[r2SCAN with a full core hole] amorphous In-Ga-O with In:Ga = 1:2, O atom (neighbours Ga at 1.82 Å (which has 4 O), In at 2.21 Å (7 O), In at 2.22 Å (5 O); 2.97 Å from the defect) at an O vacancy (charge 0; the missing O was bonded to 1 In and 2 Ga; nearest metals In at 1.7 Å, Ga at 1.8 Å, Ga at 2.8 Å, Ga at 3.1 Å and In at 3.3 Å), smeared by 1 eV, energy axis anchored to the peak position measured for ZnO (remark: not checked against measurements; a learned potential made the glass; includes a lasting rearrangement of the glass): O K-edge absorption intensity at the top of peak 1 of 6 (as a cross section) = 1.06 Mb, oxygen K-edge photoabsorption cross section at peak 2 of 6 = 0.77 Mb, peak absorption cross section σ_peak at the oxygen K edge (3rd peak out of 6) = 0.67 Mb, σ_peak (O K-edge, peak 4 of 6) = 0.74 Mb, σ_peak (O K-edge, peak 5 of 6) = 0.36 Mb, σ_peak (O K-edge, peak 6 of 6) = 0.39 Mb
[LAK with a full core hole on r2SCAN geometries] a-In–Ga–Zn–O with cation ratio In:Ga:Zn = 4:1:1, O atom (neighbours In at 2.19 Å (which has 5 O), In at 2.25 Å (5 O), In at 2.29 Å (5 O), In at 2.32 Å (6 O); 1.68 Å from the defect) at an O vacancy (charge +2; the missing O was bonded to 4 In; nearest metals In at 2.0 Å, In at 2.3 Å, In at 2.5 Å, In at 2.6 Å and In at 3.1 Å), smeared by 1 eV, energy axis anchored to the peak position measured for ZnO (remark: not checked against measurements; a learned potential made the glass; includes a lasting rearrangement of the glass): O K-edge absorption intensity at the top of peak 1 of 3 (as a cross section) = 1.20 Mb, oxygen K-edge photoabsorption cross section at peak 2 of 3 = 0.66 Mb, peak absorption cross section σ_peak at the oxygen K edge (3rd peak out of 3) = 0.44 Mb
[r2SCAN with a full core hole] amorphous In-Ga-O with In:Ga = 1:5, O atom (of a hydroxyl; neighbours Ga at 1.87 Å (which has 4 O), Ga at 1.99 Å (5 O); H at 0.969 Å; 0.97 Å from the defect) at interstitial H (charge +1; as a hydroxyl; nearest metals Ga at 2.4 Å, Ga at 2.5 Å, Ga at 2.6 Å, Ga at 3.0 Å and Ga at 3.4 Å), smeared by 1 eV, energy axis anchored to the peak position measured for ZnO (remark: not checked against measurements; a learned potential made the glass): O K-edge absorption intensity at the top of peak 1 of 2 (as a cross section) = 1.78 Mb, oxygen K-edge photoabsorption cross section at peak 2 of 2 = 0.76 Mb
[LAK with a full core hole on r2SCAN geometries] a-In–Ga–Zn–O with cation ratio In:Ga:Zn = 3:1:2, O atom (of a hydroxyl; neighbours Ga at 1.86 Å (which has 5 O), In at 2.11 Å (6 O); H at 1.015 Å; 1.01 Å from the defect) at interstitial H (charge +1; as a hydroxyl; nearest metals Ga at 2.3 Å, In at 2.7 Å, In at 2.7 Å, In at 2.9 Å and In at 2.9 Å), smeared by 1 eV, energy axis anchored to the peak position measured for ZnO (remark: not checked against measurements; a learned potential made the glass; includes a lasting rearrangement of the glass): oxygen K-shell absorption cross-section σ at the spectrum's only peak = 1.20 Mb